(RPA+rSE)@PBEsol//r²SCAN+rVV10 predicts that the reaction OH(surface) + HBr(g) → Br(surface) + H2O(g) on rearranged variant of OH/a-InGaZnO4 after 6.9 Br-for-OH substitutions per nm² (1.16 nm² cell) (remark: not checked against measurements; a rebuilt layer, which a real surface needn't reach; one patch of a glass that a learned potential made) has an average reaction energy from zero to this coverage of -0.44 eV.
RPBE//r²SCAN+rVV10 predicts that the reaction OH(surface) + 1/2 Cl2(g) → Cl(surface) + 1/2 O2(g) + 1/2 H2(g) on Si(100)-(2×1), with one OH and one H on each dimer, and every OH on the same side of the row, after replacing 1.7 OH per nm² by Cl (1.18 nm² cell) (remark: r2SCAN+rVV10 missed its lab check on metals) has an average reaction energy from zero to this coverage of 1.26 eV.
RPBE//r²SCAN+rVV10 predicts that the reaction HF(g) → F(surface) + 1/2 H2(g) on F-covered Al(111) at a coverage of 4.8 F atoms/nm², starting from the clean surface (0.83 nm² cell) (remark: r2SCAN+rVV10 missed its lab check; a rebuilt layer, which a real surface needn't reach) has an average reaction energy from zero to this coverage of -1.37 eV.
r²SCAN+rVV10 gives the reaction 2 N(surface) + 3 H2O(g) → 3 O(surface) + 2 NH3(g) on rearranged form of bare β-Si3N4(0001), after replacing 2 N by 3 O at 0.7 places per nm² (1.50 nm² cell) (remark: not checked against measurements; its edge-sharing tetrahedra may be unusually reactive) an average reaction energy from zero to this coverage of -4.78 eV.
r²SCAN+rVV10 predicts that the reaction H(g) → H(surface) on initially bare TiN(100), after adsorbing 1.4 H per nm² (0.71 nm² cell) (remark: not checked against measurements) has an average reaction energy from zero to this coverage of -2.22 eV.
HSE06//r²SCAN+rVV10 predicts that the reaction HF(g) → HF(surface, split or whole) on a-HfO2 (6.7 OH/nm²) with 0.8 HF/nm² adsorbed (1.20 nm² cell) (remark: not checked against measurements; a rebuilt layer, which a real surface needn't reach; one patch of a glass that a learned potential made) has an average reaction energy from zero to this coverage of -1.42 eV.
rev-vdW-DF2//r²SCAN+rVV10 predicts that the reaction 1/2 O2(g) → O(surface) on slab of Si0.5Ge0.5(100)-(2×1) with each dimer atom's dangling bond saturated by one Cl and a further 1.6 O atoms adsorbed per nm² (1.23 nm² cell) (remark: r2SCAN+rVV10 missed its lab check on metals; a rebuilt layer, which a real surface needn't reach; one random arrangement of the alloy) has an average reaction energy from zero to this coverage of -3.51 eV and an avg. reaction energy, initial coverage 0.8 nm⁻², final coverage as stated of -3.52 eV.
r²SCAN+rVV10 gives the reaction OH(surface) + 1/2 F2(g) → F(surface) + 1/2 O2(g) + 1/2 H2(g) on rearranged hydroxylated hexagonal La2O3(0001) surface with OH groups, after substitution of F for 7.5 OH per nm² (1.20 nm² cell) (remark: not checked against measurements) an average reaction energy from zero to this coverage of -1.15 eV.
rev-vdW-DF2//r²SCAN+rVV10 gives the reaction 1/2 H2(g) → H(surface) on initially bare Cu(111), after adsorbing 27.3 H per nm² (0.66 nm² cell) (remark: r2SCAN+rVV10 missed its lab check; a rebuilt layer, which a real surface needn't reach) an average reaction energy from zero to this coverage of 0.09 eV and an avg. reaction energy, initial coverage 18.2 nm⁻², final coverage as stated of 0.45 eV.
rev-vdW-DF2//r²SCAN+rVV10 predicts that the reaction 1/2 F2(g) → F(surface) on initially bare AlN(10-10), after adsorbing 13.0 F per nm² (0.93 nm² cell) (remark: not checked against measurements; a rebuilt layer, which a real surface needn't reach; not fully relaxed) has an average reaction energy from zero to this coverage of -3.87 eV and an avg. reaction energy, initial coverage 8.6 nm⁻², final coverage as stated of -3.38 eV.
rev-vdW-DF2//r²SCAN+rVV10 predicts that the reaction Br(g) → Br(surface) on Br-covered Mo(110) at a coverage of 10.7 Br atoms/nm², starting from the clean surface (0.84 nm² cell) (remark: r2SCAN+rVV10 missed its lab check) has an average reaction energy from zero to this coverage of -3.25 eV.
rev-vdW-DF2//r²SCAN+rVV10 gives the reaction HCl(g) → Cl(surface) + 1/2 H2(g) on initially unpassivated GaAs(110) with chlorine adsorbed to an areal density of 13.3 atoms/nm² (1.35 nm² cell) (remark: r2SCAN+rVV10 missed its lab check on metals; a rebuilt layer, which a real surface needn't reach) an average reaction energy from zero to this coverage of -0.61 eV.
rev-vdW-DF2//r²SCAN+rVV10 predicts that the reaction HCl(g) → Cl(surface) + 1/2 H2(g) on initially bare cubic TaN(100), after adsorbing 15.6 Cl per nm² (0.77 nm² cell) (remark: not checked against measurements; a rebuilt layer, which a real surface needn't reach; r2SCAN+rVV10's magnetism here may be an artefact; the slab may be too thin; the starting surface has a lower form) has an average reaction energy from zero to this coverage of -1.29 eV.
RPBE//r²SCAN+rVV10 predicts that the reaction 1/2 O2(g) → O(surface) on O-covered Ru(0001) at a coverage of 11.9 O atoms/nm², starting from the clean surface (0.76 nm² cell) (remark: r2SCAN+rVV10 missed its lab check) has an average reaction energy from zero to this coverage of -2.04 eV and an avg. reaction energy, initial coverage 7.9 nm⁻², final coverage as stated of -1.55 eV.
r²SCAN+rVV10 gives the reaction O(surface) + 2 HF(g) → 2 F(surface) + H2O(g) on fluorinated (111) surface of MgO bearing 13.1 bridging F per nm², following replacement of 3.3 O per nm² by 2 F apiece (0.92 nm² cell) (remark: not checked against measurements; a rebuilt layer, which a real surface needn't reach) an average reaction energy from zero to this coverage of -1.39 eV and an avg. reaction energy, initial coverage 2.2 nm⁻², final coverage as stated of -2.57 eV.
RPBE//r²SCAN+rVV10 predicts that the reaction 1/2 F2(g) → F(surface) on F-covered Ir(111) at a coverage of 5.2 F atoms/nm², starting from the clean surface (0.76 nm² cell) (remark: r2SCAN+rVV10 missed its lab check) has an average reaction energy from zero to this coverage of -2.12 eV and an avg. reaction energy, initial coverage 3.9 nm⁻², final coverage as stated of -2.07 eV.